Simulation summary

Calculations on Cs<sub>2</sub>LiLaF<sub>6</sub> (Fm-3m, No. 225) with r²SCAN0 yield a formation energy of -3.6 eV per atom.

Calculations on LiSmO<sub>2</sub> (P4/mmm, No. 123) with r²SCAN yield a formation energy of -2.9 eV per atom.

Calculations on Sc<sub>2</sub>ZrCl<sub>4</sub> (Cm, No. 8) with r²SCAN yield a formation energy of -1.9 eV per atom.

With GGA-PBEsol, we obtain for IrBe<sub>3</sub> (I4/mmm, No. 139) a formation energy of -0.4 eV per atom.

With PBE0, we obtain for LaSbF<sub>6</sub> (Cm, No. 8) a formation energy of -3.3 eV per atom.

With r²SCAN, we obtain for NbReOs<sub>2</sub> (P4/mmm, No. 123) a formation energy of 0.0 eV per atom.

Calculations on GdPt<sub>4</sub>Si<sub>2</sub> (Cmmm, No. 65) with GGA-PBE yield a formation energy of -0.9 eV per atom.

With r²SCAN, we obtain for LuMoF6 (P4/m) a formation energy of -3.4 eV per atom.

In the lab, CsMnCl3 (CsMnCl3-I, rhombohedral, R-3m) shows a formation enthalpy of -228.8 kcal/mol, or -1.984 eV/atom (298 K, solution calorimetry). Calculations on CsMnCl<sub>3</sub> (Pm-3m, No. 221) with r²SCAN+U+rVV10 yield a formation energy of -2.0 eV per atom.

With r²SCAN, we obtain for hexagonal MoMgB4 (#191) a formation energy of -0.3 eV per atom.

With r²SCAN+U, we obtain for Mn<sub>2</sub>SbO<sub>6</sub> (P4<sub>2</sub>/mnm, No. 136) a formation energy of -1.8 eV per atom.

Calculations on LaRe3CoB4 (P-1) with r²SCAN yield a formation energy of -0.4 eV per atom.

With r²SCAN+U, we obtain for Ba2MnSiO6 (P21) a formation energy of -2.9 eV per atom.

With r²SCAN, we obtain for SiBN<sub>2</sub>H (P2<sub>1</sub>, No. 4) a formation energy of -0.9 eV per atom.

Calculations on fcc Nd (Fm-3m, No. 225) (spin polarization neglected) with GGA-PBE yield a formation energy of 0.0 eV per atom.

Calculations on LiInSnTe<sub>4</sub> (I-4, No. 82) with r²SCAN+rVV10 yield a formation energy of -0.5 eV per atom.

Calculations on Li<sub>2</sub>MgMnF<sub>6</sub> (R3, No. 146) with GGA-PBE yield a formation energy of -2.9 eV per atom.

With r²SCAN+U, we obtain for Sr<sub>2</sub>Co<sub>3</sub>O<sub>8</sub> (P-1, No. 2) a formation energy of -1.7 eV per atom.

With r²SCAN, we obtain for CsSnIO6 (P312) a formation energy of -1.1 eV per atom.

With GGA-PBE, we obtain for CuPtAsS<sub>2</sub> (Cmc2<sub>1</sub>, No. 36) a formation energy of -0.4 eV per atom.

Calculations on LaPdAs (P6<sub>3</sub>/mmc, No. 194) with r²SCAN yield a formation energy of -1.4 eV per atom.

With HSE, we obtain for Tl<sub>2</sub>Ba<sub>3</sub>O<sub>5</sub>Br<sub>2</sub> (I4/mmm, No. 139) a formation energy of -1.8 eV per atom.

Calculations on Fe<sub>3</sub>B<sub>2</sub> (Immm, No. 71) with r²SCAN yield a formation energy of -0.2 eV per atom.

Calculations on MnTi<sub>2</sub>I<sub>6</sub> (P-3m1, No. 164) with r²SCAN+U+rVV10 yield a formation energy of -1.0 eV per atom.

With r²SCAN, we obtain for Na<sub>3</sub>Fe<sub>2</sub>O<sub>2</sub>S<sub>2</sub> (C2/c, No. 15) a formation energy of -1.4 eV per atom.

Calculations on Gd3CuAl5 (P-62m) with r²SCAN yield a formation energy of -0.5 eV per atom.

Calculations on CuTaS<sub>3</sub> (Pnma, No. 62) with HSE yield a formation energy of -0.9 eV per atom.

Calculations on ZnMnO<sub>2</sub>(OH)<sub>2</sub> (Pm, No. 6) with r²SCAN+rVV10 yield a formation energy of -1.6 eV per atom.

With r²SCAN, we obtain for MnAlSb<sub>2</sub>O<sub>6</sub> (P1, No. 1) a formation energy of -2.0 eV per atom.

Calculations on CaY2I6 (P312) with r²SCAN+rVV10 yield a formation energy of -1.5 eV per atom.

With r²SCAN, we obtain for Mn2ScSbO6 (R3) a formation energy of -2.3 eV per atom.

With r²SCAN+U, we obtain for Mn<sub>3</sub>VO<sub>6</sub> (P-3m1, No. 164) a formation energy of -2.1 eV per atom.